DFT results

Formula	Symmetry	Case	Theory	Remark	Substitution energy E_sub [eV]
BaAg2SnSe3Te	P1, no. 1	zinc substituting for silver (Zn_Ag) (site 1 of 2), sublattice concentration 1/8	MACE-MPA-0 (machine-learned potential)	-	-0.33
Ti4GaSiC2	P-6m2, no. 187	mercury substituting for gallium (Hg_Ga), sublattice concentration 1/4	WC	doubtful: it includes the strain energy of another functional's geometry	0.41
SrAg2GeS4	I222, no. 23	sodium substituting for silver (Na_Ag), sublattice concentration 1/8	r2SCAN+D3(BJ)	-	-1.88
UCdO4	R-3m, no. 166	thallium substituting for cadmium (Tl_Cd), sublattice concentration 1/4	GGA-PBEsol	-	1.52
In4P2AsSb	Pmm2, no. 25	germanium substituting for phosphorus (Ge_P) (site 3 of 3), sublattice concentration 1/8	GGA-PBEsol	-	0.97
Y4PSe2S	P2/m, no. 10	antimony substituting for phosphorus (Sb_P), sublattice concentration 1/4	r2SCAN+D3(BJ)	-	1.91
Pt2NiCuAl6	Cm, no. 8	zinc substituting for platinum (Zn_Pt) (next to 8 Al, 2 Cu and 1 Pt), sublattice concentration 1/6	MS-PBEl	doubtful: it includes the strain energy of another functional's geometry	2.93
Nb3Ru	Pm-3n	Ta substituting for Nb, 1 in 24	GGA-PBEsol	-	-0.09
Li2HgSnTe4	I-42m, no. 121	cadmium substituting for mercury (Cd_Hg), sublattice concentration 1/4	GGA-PBEsol	-	-0.48
CoNi3Al2	P4mm, no. 99	zinc substituting for aluminum (Zn_Al) (next to 4 Co and 4 Ni), sublattice concentration 1/8	MACE-MPA-0 (machine-learned potential)	-	1.07
Li4TeO5	P-1, no. 2	sulfur substituting for oxygen (S_O) (site 5 of 5), sublattice concentration 1/20	SevenNet-l3i5+D3(BJ) (machine-learned potential)	-	3.05
Ba2CuO3	Immm	La substituting for Ba, 1 in 10	HSE06 hybrid DFT	doubtful: a missing or small moment may come from starting with too little spin, or none	-2.61
CoNi3GeSi3	Pmm2, no. 25	silver substituting for nickel (Ag_Ni) (10-fold site), sublattice concentration 1/12	r2SCAN+rVV10	-	2.29
BaPd6Si4	P-6m2, no. 187	gallium substituting for silicon (Ga_Si) (8-fold site), sublattice concentration 1/12	PET-OMat-S (machine-learned potential)	-	-0.18
Ru3RhAl4	P4/mmm, no. 123	zinc substituting for aluminum (Zn_Al) (next to 4 Rh and 4 Ru), sublattice concentration 1/16	r2SCAN+SOC	-	1.63
RhPt4	R-3m, no. 166	iridium substituting for platinum (Ir_Pt) (next to 12 Pt), sublattice concentration 1/28	GGA-PBEsol	-	0.29
Mg7In2Ga2	C2/m	Cd substituting for In, 1 in 6	HSE06 hybrid DFT	doubtful: it includes the strain energy of another functional's geometry	0.00
hexagonal GaTe	P63/mmc	Pt substituting for Te, 1 in 16	vdW-DF3-opt1	doubtful: it includes the strain energy of another functional's geometry	1.31
Yb2Au2Pb	P4/mbm, no. 127	tin substituting for lead (Sn_Pb), sublattice concentration 1/6	SG4	doubtful: it includes the strain energy of another functional's geometry	-0.39
Ti7WC6N2	Pm, no. 6	molybdenum substituting for titanium (Mo_Ti) (site 1 of 7), sublattice concentration 1/14	HSE06 hybrid DFT	-	2.28
NiO2	-	Cl substituting for O in a sheet, 1 in 24	AM05	doubtful: it includes the strain energy of another functional's geometry	0.90
scheelite-type SrMoO4	I41/a	Ta substituting for Mo, 1 in 4	MS-PBEl	doubtful: it includes the strain energy of another functional's geometry	0.26
Na4MoN2O2	P-1, no. 2	chlorine substituting for oxygen (Cl_O) (4-fold site), sublattice concentration 1/8	r2SCAN meta-GGA	-	2.54
CaNi3Al2	P6/mmm, no. 191	strontium substituting for calcium (Sr_Ca), sublattice concentration 1/6	r2SCAN meta-GGA	-	0.55